| compound | symmetry | system | method | remark | result |
|---|---|---|---|---|---|
| ordered Sn$_{0.4}$Ge$_{0.2}$Si$_{0.4}$ | C2/m | - | vdW-DF-cx | doubtful | DOS within ~0.4 eV of E$_F$ 0.162 states/eV per atom |
| CdSnAsSb | R3m | (11$\bar{2}$0) surface plane, film 8.9 angstroms in thickness | r2SCAN meta-GGA | - | E$_{surf}$ 0.48 J/m^2 |
| perovskite SrIrO$_3$ | - | (001) surface plane, film 11.0 angstroms in thickness | DFT (PBEsol) | - | IP 5.01 eV |
| RuCoPbO6 | P312 | - | DFT (PBEsol) | - | polycrystalline transverse sound velocity 2.700 km/s; Debye temperature from elastic constants 389.3 K |
| Cu11Sb3 | Pm | neutral Cu-on-Sb antisite (site 1 of 3), 28-atom cell | r2SCAN+SOC | - | DOS within ~0.4 eV of E$_F$ 0.266 states/eV per atom |
| V$_3$Cu$_2$ | I4/mmm | (001) surface plane, film 20.6 angstroms in thickness | DFT (PBEsol) | - | DOS within ~0.2 eV of E$_F$ 0.868 states/eV per atom |
| Ag3Rb2KO6 | P2/m | - | r2SCAN meta-GGA | - | volumetric mass density 5.183 g/cm3; average nearest-neighbor distance ⟨d$_{NN}$⟩ 2.231 Å; cell parameter a 4.803 Å; cell length b 5.972 Å; unit cell dimension c 7.096 Å; ∠(a, c) of the conventional cell 97.70 degrees |
| BaZn$_6$Si$_2$ | P4/mmm | Ag$_\text{Zn}$ (12-fold site), 1-in-24 replacement | MACE-MPA-0 (machine-learned potential) | doubtful: it relaxed to a cell whose proportions differ from the given one's by over 8% | substitution energy E$_{sub}$ -0.28 eV |
| Au$_5$Cu | P$\bar{6}$2m | O$_\text{i}$ (q = 0), copper-rich, 36 atoms/cell | r2SCAN+rVV10 | - | defect formation enthalpy ΔH$_f$ 0.68 eV |
| Pt3Al2 | P63/mmc | (10-11) surface, 8.8 Å film | PET-OMat-S (machine-learned potential) | - | E$_{surf}$ 1.40 J/m^2 |
| Hf$_2$Ta$_3$ | C2/m | - | HSE06 hybrid DFT | doubtful: it includes the strain energy of another functional's geometry | formation energy 0.13 eV atom⁻¹ |
| PdNi4 | I4/mmm | (100) surface, 8.9 Å film | HSE06 hybrid DFT | - | calculated band-gap energy 0.00 eV |
| Na$_3$CrCl$_6$ | P$\bar{3}$1c | S$_\text{Cl}$, 1-in-24 replacement | r2SCAN meta-GGA | doubtful | cell parameter a 6.797 Å; unit cell dimension c 12.09 Å; mean dopant–nearest-neighbour distance 2.239 Å; change in average atomic volume 0.339 % |
| CaCuBi | Pnma | - | DFT (PBEsol) | - | cell parameter a 7.602 Å; cell length b 4.616 Å; unit cell dimension c 7.875 Å |
| PtPdNi$_2$Si$_2$Ge$_2$ | Pm | - | LAK | doubtful: it includes the strain energy of another functional's geometry | formation energy -0.30 eV atom⁻¹ |
| AgInSn | R3m | (11-20) surface, 6.7 Å film | DFT (PBEsol) | - | calculated band-gap energy 0.00 eV |
| GaAl$_6$PAs$_6$ | R3m | P$_\text{i}$ (q = 0), 42-atom supercell, referenced to the pure elements | HSE06 hybrid DFT | doubtful: it includes the strain energy of another functional's geometry | defect formation enthalpy ΔH$_f$ 2.99 eV |
| ordered In$_{0.75}$Ga$_{0.25}$P | I$\bar{4}$2m | (100) surface plane, film 11.5 angstroms in thickness | DFT-LDA | - | IP 5.42 eV |
| FeCo$_4$Ni$_4$ | I4/mmm | (001) surface plane, film 5.2 angstroms in thickness | HISS | doubtful: the run may have ended in a false, metastable or unconverged electronic or spin state | magnetic moment 1.69 μB/atom |
| MgYScPd$_3$ | I4/mmm | - | r2SCAN meta-GGA | - | formation energy -0.83 eV atom⁻¹ |
| Hf$_2$Fe$_2$Zn | P4/mbm | Co$_\text{Fe}$, 1-in-12 replacement | r2SCAN meta-GGA | doubtful: it includes the strain energy of another functional's geometry | substitution energy E$_{sub}$ -0.45 eV |
| Hf$_2$TiS$_6$ | - | S$_\text{Hf}$ (q = 0) in a sheet, supercell of 36 atoms | HISS | - | calculated max. energy gap near E$_F$ 2.304 eV; calculated HOMO-LUMO energy gap ΔE$_{HL}$ 2.304 eV |
| CaLaAuCu | F$\bar{4}$3m | La$_\text{Au}$ (q = 0), 32-atom supercell, referenced to the pure elements | r2SCAN meta-GGA | - | defect formation enthalpy ΔH$_f$ 3.05 eV |
| Sc$_6$PtBi$_2$ | P31m | - | r2SCAN meta-GGA | - | cell parameter a 7.841 Å; unit cell dimension c 3.948 Å |